Mg(OH)2·H2O (No. 1) / a switching path (energies and Berry phases in r2SCAN+rVV10) / ideal switching field: 318.0 MV/cm